When the metal with the most spin at an O vacancy holding one H (charge 0; with one electron trapped on metals) in a-InGaZnO (In:Ga:Zn = 1:3:6) is calculated with r2SCAN (remark: not checked against measurements; a learned potential made the glass; this method's Ga and In couplings were 30 to 70% too small in two measured radicals; the isotropic part lacks core polarization; such forms are almost never the stable ones; some sites may ionize in a larger cell), the isotropic ⁶⁹Ga hyperfine coupling (mean over 9 sites where that is Ga) is 1780 MHz, the isotropic ⁶⁹Ga hyperfine coupling (lowest of 9 sites where that is Ga) is 1009 MHz, the isotropic ⁶⁹Ga hyperfine coupling (highest of 9 sites where that is Ga) is 2588 MHz and the scatter (1σ) of the isotropic ⁶⁹Ga hyperfine coupling (over 9 sites where that is Ga) is 673 MHz.
We ran HSE06 on r2SCAN geometries on a Ga atom (neighbours O at 1.84, 1.84, 1.90 and 1.92 Å; nearest metal Zn at 3.02 Å; 4.48 Å from the defect) at an O vacancy (charge +1; the missing O was bonded to 1 In and 3 Zn; nearest metals In at 1.9 Å, Zn at 2.3 Å, Zn at 2.3 Å, Zn at 2.5 Å and Ga at 3.8 Å) in amorphous InGaZnO4 of low density (5.24 g/cm³) (remark: not checked against measurements; a learned potential made the glass; this method's Ga and In couplings were 30 to 70% too small in two measured radicals; the isotropic part lacks core polarization; this form is never the stable one in HSE06) and found that its ⁶⁹Ga isotropic hyperfine coupling constant is 103 MHz, its ⁶⁹Ga principal hyperfine coupling (smallest in magnitude) is 99.0 MHz, its ⁶⁹Ga hyperfine tensor eigenvalue of second-largest magnitude is 99.0 MHz and its ⁶⁹Ga hyperfine principal value (largest in magnitude) is 109 MHz.
We ran r2SCAN on a Ga atom (neighbours O at 1.82, 1.84, 1.85 and 1.88 Å; nearest metal Zn at 2.91 Å; 4.97 Å from the defect) at an O vacancy holding two H (charge +1; as one H on metal and a hydroxyl; the missing O was bonded to 3 Ga; nearest metals Ga at 1.8 Å, Ga at 1.9 Å, Ga at 2.3 Å, Zn at 2.8 Å and Ga at 3.0 Å) in amorphous Ga-Zn oxide (Ga:Zn = 5:1) (remark: not checked against measurements; a learned potential made the glass; this method's Ga and In couplings were 30 to 70% too small in two measured radicals; the isotropic part lacks core polarization; this form is never the stable one in HSE06) and found that its ⁶⁹Ga isotropic hyperfine coupling constant is 106 MHz, its ⁶⁹Ga principal hyperfine coupling (smallest in magnitude) is 103 MHz, its ⁶⁹Ga hyperfine tensor eigenvalue of second-largest magnitude is 104 MHz and its ⁶⁹Ga hyperfine principal value (largest in magnitude) is 111 MHz.
When a Ga atom (neighbours O at 1.82, 1.86 and 1.87 Å; nearest metal Zn at 2.63 Å; 1.84 Å from the defect) with the most spin in its sphere at an O vacancy (charge +1; the missing O was bonded to 2 In, 1 Ga and 1 Zn; nearest metals Ga at 1.8 Å, Zn at 2.0 Å, In at 2.5 Å, In at 3.0 Å and Ga at 3.5 Å) in amorphous In-Ga-Zn oxide (In:Ga:Zn = 5:1:3) is calculated with r2SCAN (remark: not checked against measurements; a learned potential made the glass; this method's Ga and In couplings were 30 to 70% too small in two measured radicals; the isotropic part lacks core polarization; this form is never the stable one in HSE06), the ⁶⁹Ga isotropic hyperfine coupling constant is 1294 MHz, the ⁶⁹Ga principal hyperfine coupling (smallest in magnitude) is 1221 MHz, the ⁶⁹Ga hyperfine tensor eigenvalue of second-largest magnitude is 1222 MHz and the ⁶⁹Ga hyperfine principal value (largest in magnitude) is 1438 MHz.
We ran LAK on r2SCAN geometries on a Ga atom (neighbours O at 1.80, 1.83, 1.87 and 1.96 Å; nearest metal Ga at 2.96 Å; 2.59 Å from the defect) at interstitial H (charge 0; as H on metal; nearest metals Zn at 1.6 Å, Ga at 2.6 Å, Zn at 3.2 Å, Ga at 3.4 Å and In at 3.4 Å) in a-InGaZnO (In:Ga:Zn = 1:2:1) (remark: a learned potential made the glass; the structure isn't a minimum in HSE06; the isotropic part lacks core polarization; this form is never the stable one in HSE06) and found that its ⁶⁹Ga isotropic hyperfine coupling constant is -19.3 MHz, its ⁶⁹Ga principal hyperfine coupling (smallest in magnitude) is -18.7 MHz, its ⁶⁹Ga hyperfine tensor eigenvalue of second-largest magnitude is -19.2 MHz and its ⁶⁹Ga hyperfine principal value (largest in magnitude) is -19.9 MHz.
When a Ga atom (neighbours O at 1.81, 1.83, 1.90 and 1.90 Å; nearest metal Ga at 3.02 Å; 4.14 Å from the defect) at interstitial H (charge 0; as H on metal; nearest metals Ga at 1.8 Å, Ga at 1.9 Å, Ga at 2.4 Å, Ga at 2.9 Å and Ga at 3.0 Å) in amorphous Ga2O3 is calculated with LAK on r2SCAN geometries (remark: a learned potential made the glass; the structure isn't a minimum in HSE06; the isotropic part lacks core polarization; this form is never the stable one in HSE06), the ⁶⁹Ga isotropic hyperfine coupling constant is 27.8 MHz, the ⁶⁹Ga principal hyperfine coupling (smallest in magnitude) is 24.6 MHz, the ⁶⁹Ga hyperfine tensor eigenvalue of second-largest magnitude is 24.8 MHz and the ⁶⁹Ga hyperfine principal value (largest in magnitude) is 34.0 MHz.
We ran r2SCAN on a Ga atom (neighbours O at 1.83, 1.84 and 1.97 Å; nearest metal Zn at 2.70 Å; 1.96 Å from the defect) with the most spin in its sphere at an O vacancy (charge +1; the missing O was bonded to 3 Ga; nearest metals Ga at 1.5 Å, Ga at 2.0 Å, Ga at 2.9 Å, Zn at 3.4 Å and Ga at 3.5 Å) in amorphous ternary oxide containing gallium and zinc in a mole ratio of 2 to 1 (remark: not checked against measurements; a learned potential made the glass; this method's Ga and In couplings were 30 to 70% too small in two measured radicals; the isotropic part lacks core polarization; this form is never the stable one in HSE06) and found that its ⁶⁹Ga isotropic hyperfine coupling constant is 1066 MHz, its ⁶⁹Ga principal hyperfine coupling (smallest in magnitude) is 1003 MHz, its ⁶⁹Ga hyperfine tensor eigenvalue of second-largest magnitude is 1007 MHz and its ⁶⁹Ga hyperfine principal value (largest in magnitude) is 1187 MHz.
When a Ga atom (neighbours O at 1.88, 1.90 and 1.92 Å; nearest metal Ga at 3.08 Å; 1.9 Å from the defect) with the most spin in its sphere at an O vacancy holding one H (charge 0; as H on metal; the missing O was bonded to 1 In and 3 Ga; nearest metals Ga at 1.9 Å, Ga at 2.1 Å, In at 2.3 Å, Ga at 2.3 Å and In at 3.5 Å) in amorphous In-Ga oxide (In:Ga = 1:5) is calculated with LAK on r2SCAN geometries (remark: not checked against measurements; a learned potential made the glass; it may ionize in a larger cell; the isotropic part lacks core polarization; this form is never the stable one in HSE06), the ⁶⁹Ga isotropic hyperfine coupling constant is 3383 MHz, the ⁶⁹Ga principal hyperfine coupling (smallest in magnitude) is 3313 MHz, the ⁶⁹Ga hyperfine tensor eigenvalue of second-largest magnitude is 3315 MHz and the ⁶⁹Ga hyperfine principal value (largest in magnitude) is 3521 MHz.